First-principles data

| crystal | symmetry | system | theory | remark | result | experimental value |
|---|---|---|---|---|---|---|
| SnSi₃CGe₃ | No. 8 | - | DFT-PBEsol | - | bulk modulus K 89 GPa | - |
| GaAlSeS₂ | No. 8 | - | rev-vdW-DF2 | doubtful | direction-averaged hole mass m_h (harmonic mean) 0.892 m_0 | - |
| TiNb₂Al₉ | No. 12 | - | DFT-r2SCAN | - | D(E) averaged from about 0.4 eV below to about 0.4 eV above E_F 0.262 states/eV per atom | - |
| zinc-blende GaN | No. 216 | (110) surface plane, 6.4 Å thick film | HSE06@PBE | - | ionization potential (IP) 6.67 eV | GaN (P63mc): ionisation energy = 7.5 eV (p-type; sum of electron affinity and band gap) |
| NaSrAs | No. 189 | neutral V_As (next to 6 Na and 3 Sr), relative to the pure elements, supercell of 27 atoms | MACE-MPA-0 (machine-learned potential) | - | defect formation energy 3.23 eV | - |
| ordered Ge₀.₁Si₀.₉ | No. 119 | Ga_Si (site 4 of 5), dopant: Ga, 11.1% | DFT-PBEsol | - | unit-cell edge length a 3.842 angstrom; lattice parameter c 27.91 angstrom; mean dopant-site bond length (CN = 4) 2.434 angstrom; ΔV_atom/V_atom 1.496 % | - |
| OsCoSb4 | P2/m | (110) surface, 8.5 Å film | DFT-PBE | - | D(E) averaged from about 0.2 eV below to about 0.2 eV above E_F 0.653 states/eV per atom | - |
| ordered In₀.₆Al₀.₄As₀.₂Sb₀.₈ | No. 160 | (112̄0) surface plane, 6.7 Å thick film | PBE+D3(BJ) | doubtful: it includes the strain energy of another functional's geometry | surface energy 0.59 J m-2 | - |
| InGa2Al3Te6 | - | sheet | DFT-PBE | doubtful | ionization potential (IP) 5.11 eV | - |
| Zr₃CN₂ | No. 139 | - | DFT-r2SCAN | - | D(E) averaged from about 0.2 eV below to about 0.2 eV above E_F 0.247 states/eV per atom | - |
| TiNbGe₂ | No. 38 | - | DFT-PBEsol | - | unit-cell edge length a 8.406 angstrom; cell parameter along the b axis 3.061 angstrom; lattice parameter c 5.033 angstrom | - |
| InGaAlAs₃ | No. 156 | (112̄0) surface plane, 4.1 Å thick film | DFT-PBEsol | - | ionization potential (IP) 5.36 eV | - |
| Pt₃Fe | No. 123 | - | DFT (LDA) | - | D(E) averaged from about 0.4 eV below to about 0.4 eV above E_F 1.021 states/eV per atom; maximum local spin moment 3.049 Bohr magnetons | Pt3Fe (phase not stated): ordered moment = 3.3 μB (for Fe) |
| Na4Ag4Se2TeS | I4mm | - | DFT (LDA) | - | E_f -0.58 eV atom⁻¹ | - |
| TiTaAgAl3 | Amm2 | - | PET-MAD-S 1.6 (machine-learned potential) | - | modulus of rigidity (Hill average) 79.94 GPa; modulus of elasticity (Hill average) 195.7 GPa; isotropic Poisson ratio (VRH) 0.224; isotropic aggregate V_P 5.613 km/s; aggregate shear-wave velocity V_S 3.348 km/s; Debye characteristic temperature from elastic data 436.0 K | - |
| defect stannite ZnIn₂Se₄ | No. 121 | Si_In, dopant: Si, 10% | DFT-PBE | - | unit-cell edge length a 5.855 angstrom; lattice parameter c 11.49 angstrom; mean dopant-site bond length (CN = 4) 2.339 angstrom; ΔV_atom/V_atom -0.653 % | - |
| ordered Hf₀.₂₅Zr₀.₇₅N | No. 2 | neutral V_N (next to 1 Hf and 5 Zr), calculated in a cell of 32 atoms | DFT-PBEsol | - | average displacement of first-nearest-neighbor atoms away from the defect site 0.060 angstrom; maximum atomic displacement in the host lattice 0.078 angstrom | - |
| ZnCdGeSiO6 | R3 | - | DFT-PBE | doubtful | direction-averaged hole mass m_h (harmonic mean) 2.510 m_0 | - |
| α-PbO2-type SnO₂ | No. 60 | (100) surface plane, 9.5 Å thick film | HSE06@PBE | - | electron affinity 6.53 eV | SnO2 (P42/mnm): electron affinity = 4.8 eV |
| Ta2Si | I4/mcm | (101) surface, 5.8 Å film | DFT-PBE | - | D(E) averaged from about 0.2 eV below to about 0.2 eV above E_F 0.823 states/eV per atom | - |
| GaAl₅N₆ | No. 157 | (101̄0) surface plane, 9.4 Å thick film | HSE06@PBE | - | electron affinity 2.73 eV | - |
| spinel CdAl₂S₄ | - | - | PET-MAD-S 1.6 (machine-learned potential) | - | E_f -1.17 eV atom⁻¹ | - |
| wurtzite GaSb | - | (101̄0) surface plane, 11.2 Å thick film | DFT-PBEsol | - | ionization potential (IP) 4.48 eV | GaSb (F-43m): ionisation energy = 4.76 eV |
| CoAl6 | - | (001) film, about 13 Å thick, with Cu for the outermost Al | DFT-r2SCAN | - | D(E) averaged from about 0.2 eV below to about 0.2 eV above E_F 0.386 states/eV per atom | - |
| In3GaSb4 | Pm | - | DFT-PBEsol | - | average distance between Sb and its 4 nearest neighbours 2.780 angstrom | - |
| TiMoS₄ | No. 187 | Nb_Ti, 1 in every 4 substituted | optB88-vdW | - | D(E) averaged from about 0.4 eV below to about 0.4 eV above E_F 0.297 states/eV per atom | - |
| TaWSSe₃ | No. 156 | Sb_W, 1 in every 4 substituted | DFT (LDA) | - | D(E) averaged from about 0.4 eV below to about 0.4 eV above E_F 0.485 states/eV per atom | - |
| ordered Hf₀.₅Zr₀.₅O₂ | No. 7 | - | HSE06@PBE | - | calculated minimum direct band gap 6.179 eV | - |
| TiSi | No. 65 | Nb_Ti, dopant: Nb, 25% | DFT-PBEsol | - | unit-cell edge length a 3.565 angstrom; cell parameter along the b axis 4.283 angstrom; lattice parameter c 3.789 angstrom; mean dopant-site bond length (CN = 12) 2.749 angstrom; ΔV_atom/V_atom 2.471 % | - |
| ScInN2 | R-3m | (10-10) surface, 5.6 Å film | DFT-PBEsol | - | average nearest-neighbor distance 2.082 angstrom; geometric slab thickness excluding atomic radii 4.393 angstrom; shortest interatomic distance 1.991 angstrom | - |
| LiNbO3-type ZnTiO₃ | No. 161 | - | DFT-PBEsol | - | static dielectric constant ε_0 36.9 | ZnTiO3 (ilmenite, R-3): static permittivity = 19 (ceramic, microwave, 10 GHz) |
| gamma-LiAlO₂ | - | (001) surface plane, 7.9 Å thick film | PET-OMat-S (machine-learned potential) | - | surface energy 1.59 J m-2 | - |